First-principles data

Calculations on a Si atom (bonded to 3 O and C) of intact adsorbed Si(nPr)(OMe)3 on bare Mo(110) (coverage 0.65 per nm²) with r2SCAN on r2SCAN+rVV10 geometries (remark: at best metastable, as a reacted form is lower) yield a Bader charge of Si (ground state) of 3.08 e, a Bader charge of Si (with the core hole, counting its charge) of 2.83 e and an adsorbate's gain of Bader electrons with the core hole (which overstates the charge transfer) of 0.54.

Calculations on the recoil ejection of WH from the surface of H-modified W(110) (10.6 H nm⁻² added to the bare surface) (WH incl. shared ligands, outward surface-normal recoil of 11.46 eV (one trajectory), 10 W-W, 2 W-H, 2 H-W surface bonds, W 1.06 Å below the top atom, 0.85 nm² cell, 0 K, fragment: kicked atoms plus attached ligands, detached ones removed) with r2SCAN molecular dynamics yield a rise of the departing fragment (at 170.28 fs) of 3.50 Å, a rise of the departing fragment (at 222.61 fs) of 4.00 Å and a rise of the departing fragment (at 281.18 fs) of 4.50 Å.

With PBEsol on r2SCAN geometries, we obtain for vacancy-mediated Ir diffusion in ruthenium monosilicide (RuSi) [Pm-3m] (substitutional on the Ru site, paired with V_Ru) (remark: not checked against measurements; an upper bound; activation energies built on it missed their lab check) a migration barrier (in all three dimensions) of 4.09 eV and a top of the highest hop in which the guest moves (above the lowest guest-vacancy pair) of 3.89 eV.

With r2SCAN on r2SCAN+rVV10 geometries, we obtain for 2H-MoTe2 (P63/mmc) with V on 3.12% of the Mo sites (4.1×10²⁰ cm⁻³) (bulk layered crystal, periodic array of neutral dopants, at the undoped r2SCAN+rVV10 lattice, no spin-orbit coupling) (remark: the same calculation in HSE06 missed its lab check) an optical effective mass along c (undoped host with as many holes in rigid bands) of 2.65 m_e and an optical effective mass perpendicular to c (undoped host with as many holes in rigid bands) of 1.06 m_e.

Calculations on a parallel-plate capacitor of wurtzite-type Al0.67Sc0.33N(0001) with both Pt(111) plates grounded (8 cation planes thick, ordered alloy with zigzag chains of the rarer cation, fcc Pt strained to fit the film, abrupt single-domain model, polarized from bottom to top, with one added H atom in the bottom electrode, one per 55 Å², neutral cell, planes counted from the interface that the polarization points away from) with r2SCAN+rVV10 (remark: not checked against measurements) yield a defect-induced band shift relative to the Fermi level in cation plane 1 of 0.01 eV, a defect-induced band shift relative to the Fermi level in cation plane 2 of 0.03 eV, a defect-induced band shift relative to the Fermi level in cation plane 3 of 0.03 eV, a defect-induced band shift relative to the Fermi level in cation plane 4 of 0.02 eV, a defect-induced band shift relative to the Fermi level in cation plane 5 of 0.02 eV and a defect-induced band shift relative to the Fermi level in cation plane 6 of 0.01 eV.

With transition-state theory on rev-vdW-DF2//r2SCAN+rVV10, we obtain for the reaction SiH2Cl* → SiH2* + Cl* (decomposition of an adsorbed fragment; the group's Cl moves to a surface Ge atom that is three or more bonds from its site, and its Si atom bonds to a surface Ge atom that is two bonds from its site) at the two atoms of one dimer (Ge-SiH2Cl and Ge-Cl) on clean Ge(001)-(2×1) apart from the reaction site (in-plane supercell area 2.56 nm²) (remark: r2SCAN+rVV10 missed its lab check on barriers; a higher saddle may lie on the way; a state with two lone dangling bonds may have a lower, spin-polarized form; other bonds change too; the reference surface relaxed to a lower form) a log10 of the rate constant of crossing the barrier in s⁻¹ (300 °C) of 2.0.

Calculations on OH on S's site in free-standing monolayer PdS2 (pentagonal) with HSE06 yield a most stable charge with Fermi level in mid gap of 0.00 e, a highest stable charge of 1 e and a lowest stable charge of -1 e.

Calculations on a substitutional Co impurity at the Si site in β-silicon carbide (3C polytype, charge -1, spin 2, about D2d symmetry, nucleus: Si with 4 C at 1.85 to 1.90 Å, 3.07 Å from the atom with the most spin, mean of 4 alike) with HSE06 yield a net spin on the atom (in its Voronoi cell) of 0.021 electrons, a net s spin on the atom (in its PAW sphere) of 0.002 electrons, a net p spin on the atom (in its PAW sphere) of 0.004 electrons and a net d spin on the atom (in its PAW sphere) of 0.007 electrons.

With DD-PBE0 on HSE06 geometries, we obtain for Ge on Y's site next to a vacancy of Y in cubic Y2O3 [Ia-3] (charge -1, spin 1/2, on the Y site with 6 O at a mean 2.28 Å and the Y site with 6 O at a mean 2.28 Å, about C1 symmetry, nucleus: Y with 6 O at 2.20 to 2.50 Å, 2.22 Å from the atom with the most spin) (remark: this charge is never the stable one) a net spin on the atom (in its Voronoi cell) of -0.007 electrons.

With r²SCAN, we obtain for the N impurity in a Σ3 [1-10](112) symmetric tilt boundary of FCC Ir (interstitial impurity, 5.52 impurity atoms per nm²) (remark: the solute changed the boundary's structure) a shortest N-Ir distance of 1.94 Å, a Bader charge of the N solute of -0.88 e and an expansion normal to the boundary, relative to the clean one of 0.29 Å.

With RPBE, we obtain for an isolated Mn adatom on the clean, W-terminated WC(0001) surface (non-reacted adsorption configuration) (remark: the same calculation in r2SCAN+rVV10 missed its lab check) a binding energy against the free atom (positive if bound) of 2.56 eV.

Calculations on CH2CHCCH adsorbed on Al-terminated NiAl(100) with optB88-vdW//rev-vdW-DF2 (remark: the same calculation in rev-vdW-DF2 missed its lab check on binding energies) yield a harmonic free energy of adsorption at 10 Pa (200 °C) of -2.39 eV, a harmonic free energy of adsorption at 10 Pa (300 °C) of -2.09 eV and a harmonic free energy of adsorption at 10 Pa (400 °C) of -1.78 eV.

With r2SCAN-D4/SMD//B3LYP-D4, we obtain for the aqueous cleavage of the Si-Sb bond of SiH2(OH)-SbH2 (a cluster model of antimony-doped silicon) by HF2⁻ with NH4⁺ (3 further explicit waters, etchant at 1 mol/L, its parts already together, associative path) (remark: this method missed its lab check) a Gibbs energy of the reactant complex relative to the separated reactants (25 °C) of 21.9 kJ/mol, a Gibbs energy of the first transition state relative to the separated reactants (Si-F forms, 25 °C) of 45.3 kJ/mol, a Gibbs energy of the first intermediate relative to the separated reactants (adduct, 25 °C) of 32.9 kJ/mol, a Gibbs energy of the second transition state relative to the separated reactants (Si-Sb breaks, 25 °C) of 39.0 kJ/mol, a Gibbs energy of the second intermediate relative to the separated reactants (with the bond broken and a new group on the center, 25 °C) of 29.3 kJ/mol and a Gibbs energy of the product complex relative to the separated reactants (25 °C) of -70.8 kJ/mol.

Calculations on a substitutional Ta impurity at the Hf site in ordered Hf0.5Zr0.5O2 [P21] (ordered phase of the alloy) with r²SCAN yield a Bader charge of the Ta atom (defect charge -5) of 1.28 e.

With r²SCAN, we obtain for the Zn–Li complex (Zn_Ga–Li_i) in beta-gallium oxide (net charge 0, at the Ga lattice position having 6 O atoms 1.94 to 2.07 Å away) a Bader charge of O (mean over 2 atoms 1.7 Å from the defect's centre) of -1.33 e, a Bader charge of O (one atom 1.9 Å from the defect's centre) of -1.33 e, a Bader charge of O (one atom 2.6 Å from the defect's centre) of -1.30 e, a Bader charge of O (mean over 2 atoms 2.7 Å from the defect's centre) of -1.30 e, a Bader charge of O (one atom 2.9 Å from the defect's centre) of -1.34 e and a Bader charge of Ga (mean over 2 atoms 2.9 Å from the defect's centre) of 1.89 e.

With r2SCAN on HSE06 geometries, we obtain for the Si–vacancy complex (Si_Hf–V_Hf) in zircon-type hafnium silicate (charge 0, spin 1, about C1 symmetry, nucleus: O with 1 Si at 1.70 Å and 1 Hf at 2.38 Å, 3.08 Å from the atom with the most spin) (remark: in a test radical the isotropic part was over 25% off the all-electron value) an isotropic ¹⁷O hyperfine coupling a of -44.4 MHz and an axial ¹⁷O hyperfine coupling b (A∥ = a + 2b) of -60.3 MHz.

Calculations on the reaction H2O(g) + H* → OH* + H2(g) (exchange with a surface group; the molecule's H atom bonds to the surface group's H atom, and the rest of the molecule stays on the surface) at a surface Al atom on AlN (10-10) surface, otherwise clean (in-plane supercell area 1.23 nm²) with rev-vdW-DF2//r2SCAN+rVV10 (remark: not checked against measurements) yield an activation barrier (from the adsorbed state) of 0.50 eV, a transition-state energy (relative to the separated reactants) of -0.92 eV and a reverse barrier (from the adsorbed products) of 0.44 eV.

Calculations on nitrogen substituting for oxygen together with added fluorine near the amorphous Al2O3/amorphous InGaZnO4 interface (in the amorphous InGaZnO4, 6.5 Å away from interface 1) with HISS (remark: one site in one model; includes a wider rearrangement of the stack; its depth differs with its charge; not checked against measurements) yield a binding energy (positive if bound) relative to a free F atom (charge +1 before and after) of 4.36 eV and a binding energy (positive if bound) relative to a free F atom (Fermi level at the CBM of amorphous InGaZnO4) of 4.27 eV.

Calculations on one Kr atom in MgSiO3 glass (at one cell's bottleneck, in a ring of 4 Mg, 3 Si and 7 O atoms, centred 1.56 Å from the nearest atom of the undisturbed glass, closest contact Kr to O 2.58 Å) with PBE0-D3(BJ) on r2SCAN+rVV10 geometries (remark: not checked against measurements; a learned potential made the glass; bonds of the glass change; a lower path may be missing) yield a barrier to permeation (highest point of the easiest path through the glass, relative to the free gas) of 3.88 eV and a barrier to diffusion (highest point of the easiest path through the glass, relative to the lowest site) of 3.20 eV.

Calculations on Au at an interstitial site in ordered Sc0.125Al0.875N [Cm] (ordered structure, atoms exchanged with the bulk elements) with r2SCAN with HSE06 band edges (remark: a lower state may be missing; not checked against measurements) yield a formation energy with Fermi level in mid gap of 5.79 eV and a most stable charge with Fermi level in mid gap of 1 e.

With optB88-vdW on rev-vdW-DF2 geometries, we obtain for an ordered monolayer of the thiol C12H23F3S (R-SH → RS* + H*, R = 12,12,12-trifluorododecyl, H* on a surface anion) on wurtzite ZnO, clean (10-10) surface (molecular coverage 2.98 nm⁻², 1 per periodic cell) (remark: this kind of calculation missed its lab check; such changes were mostly too negative) a change in work function on coating (the step in the vacuum level, with no band bending) of -0.56 eV.

Calculations on an ordered monolayer of the alcohol C8H18O (R-OH → RO* + ½ H2, R = octyl) on pristine Rh(111) with optB88-vdW on rev-vdW-DF2 geometries (remark: not checked against measurements; a small difference, which magnifies errors) yield a reaction energy per added molecule (on going from 4.02 to 4.60 per nm², negative if favourable) of -0.9 eV and a reaction energy per added molecule (on going from 4.60 to 5.36 per nm², negative if favourable) of -0.6 eV.

With RPBE on rescaled r2SCAN geometries, we obtain for the Ti-Ti pair (Ti on Al's site) in RuAl [Pm-3m] (CsCl type structure, 108-site supercell) (remark: not checked against measurements) a binding energy (of the most stable configuration found, positive if they attract) of -0.030 eV.

Calculations on an O atom (bonded to 3 In and 1 Ga; 2.77 Å from the defect) at interstitial H (charge -1; as H on metal; nearest metals In at 1.7 Å, In at 2.7 Å, In at 2.9 Å, In at 3.3 Å and In at 3.4 Å) in amorphous indium gallium oxide with an atomic In:Ga ratio of 2:1 with HSE06 on r2SCAN geometries (remark: such values missed their lab check; a learned potential made the glass; usually not the lowest form at this charge; includes a lasting rearrangement of the glass) yield a quadrupole coupling C_Q of ¹⁷O of 2.56 MHz.